Computed values

Calculations on hexagonal Sc₂MgB₆ (P6/mmm, no. 191) with PET-OMat-S (machine-learned potential) (remark: without LO-TO splitting) yield a highest phonon wavenumber at q = 0 (without LO–TO splitting) of 773 1/cm.
Calculations on tetragonal NiZrHf₂ (P4/mmm, no. 123) with PET-OMat-S (machine-learned potential) (remark: without LO-TO splitting) yield a highest phonon wavenumber at q = 0 (without LO–TO splitting) of 170 1/cm.
Calculations on tetragonal HfFeMnSi₂ (I-4m2, no. 119) with PBEsol (remark: without LO-TO splitting) yield a highest phonon wavenumber at q = 0 (without LO–TO splitting) of 503 1/cm.
With MACE-MPA-0 (machine-learned potential), we obtain for monoclinic Sn₆Au₂NiPd (P2₁/c, no. 14) (remark: without LO-TO splitting) a highest phonon wavenumber at q = 0 (without LO–TO splitting) of 205 1/cm.
Calculations on tetragonal InZnHfSc (P4mm, no. 99) with PBEsol (remark: without LO-TO splitting) yield a highest phonon wavenumber at q = 0 (without LO–TO splitting) of 210 1/cm.
With EAM (force field), we obtain for orthorhombic Cu₆Au₅Pt (Immm, no. 71) (remark: without LO-TO splitting) a highest phonon wavenumber at q = 0 (without LO–TO splitting) of 204 1/cm.
With PET-OMat-S (machine-learned potential), we obtain for trigonal Cu₄NiCo (P3m1, no. 156) (remark: without LO-TO splitting) a highest phonon wavenumber at q = 0 (without LO–TO splitting) of 281 1/cm.
With r2SCAN, we obtain for trigonal TiHfAsP (P-3m1, no. 164) (remark: without LO-TO splitting) a highest phonon wavenumber at q = 0 (without LO–TO splitting) of 391 1/cm.
With PBEsol, we obtain for HfRhAs (Pnma) (remark: without LO-TO splitting) a highest phonon wavenumber at q = 0 (without LO–TO splitting) of 265 1/cm.
Calculations on In4GaAs2Sb3 (I-4m2) with PET-MAD-S 1.6 (machine-learned potential) (remark: without LO-TO splitting) yield a highest phonon wavenumber at q = 0 (without LO–TO splitting) of 231 1/cm.
Calculations on tetragonal ZnRu₅Ta₄ (P4/mmm, no. 123) with PBEsol (remark: without LO-TO splitting) yield a highest phonon wavenumber at q = 0 (without LO–TO splitting) of 222 1/cm.
With PET-OMat-S (machine-learned potential), we obtain for monoclinic Ga₂Zn₃Ag₂ (C2/m, no. 12) (remark: doubtful: it relaxed to a cell whose proportions differ from the given one's by over 8%; without LO-TO splitting) a highest phonon wavenumber at q = 0 (without LO–TO splitting) of 147 1/cm.
With PBEsol, we obtain for hexagonal Zn₃CuNb₂ (P6₃/mmc, no. 194) (remark: without LO-TO splitting) a highest phonon wavenumber at q = 0 (without LO–TO splitting) of 323 1/cm.
Calculations on Al5P3As2 (C2) with PET-MAD-S 1.6 (machine-learned potential) (remark: without LO-TO splitting) yield a highest phonon wavenumber at q = 0 (without LO–TO splitting) of 424 1/cm.
With PET-OMat-S (machine-learned potential), we obtain for tetragonal MoGeSi (P4/mmm, no. 123) (remark: without LO-TO splitting) a highest phonon wavenumber at q = 0 (without LO–TO splitting) of 394 1/cm.
With Stillinger-Weber (force field), we obtain for trigonal HgCd₂SSe₂ (P3m1, no. 156) (remark: without LO-TO splitting) a highest phonon wavenumber at q = 0 (without LO–TO splitting) of 354 1/cm.
Calculations on cubic RhIrFeSc (F-43m, no. 216) with PBEsol (remark: without LO-TO splitting) yield a highest phonon wavenumber at q = 0 (without LO–TO splitting) of 272 1/cm.
Calculations on Zr2MoAu (P4/mmm) with PBEsol (remark: without LO-TO splitting) yield a highest phonon wavenumber at q = 0 (without LO–TO splitting) of 228 1/cm.
With SevenNet-0 (machine-learned potential), we obtain for orthorhombic InWO₄ (Cmmm, no. 65) (remark: doubtful: it relaxed to a cell whose proportions differ from the given one's by over 8%; without LO-TO splitting) a highest phonon wavenumber at q = 0 (without LO–TO splitting) of 790 1/cm.
Calculations on trigonal HgAs₂ (P-3m1, no. 164) with PET-OMAD-S+D3(BJ) (machine-learned potential) (remark: without LO-TO splitting) yield a highest phonon wavenumber at q = 0 (without LO–TO splitting) of 229 1/cm.
Calculations on tetragonal Au₄LaBa (I-4m2, no. 119) with PBEsol (remark: without LO-TO splitting) yield a highest phonon wavenumber at q = 0 (without LO–TO splitting) of 153 1/cm.
Calculations on PtPdNi2 (R-3m) with r2SCAN (remark: without LO-TO splitting) yield a highest phonon wavenumber at q = 0 (without LO–TO splitting) of 236 1/cm.
Calculations on orthorhombic RhTi₃ (Cmcm, no. 63) with PET-OMAD-S (machine-learned potential) (remark: without LO-TO splitting) yield a highest phonon wavenumber at q = 0 (without LO–TO splitting) of 289 1/cm.
Calculations on monoclinic TaRb₂F₂Br₄ (C2/m, no. 12) with PET-MAD-S 1.6 (machine-learned potential) (remark: without LO-TO splitting) yield a highest phonon wavenumber at q = 0 (without LO–TO splitting) of 589 1/cm.